First-principles data

NbSbO5 in Cmc21 by RPBE (remark: doubtful: it includes the strain energy of another functional's geometry) → ΔE$_{mix}$ vs. Cmcm Sb$_{2}$O$_{5}$ and Cmcm Nb$_{2}$O$_{5}$ 14.14 meV per atom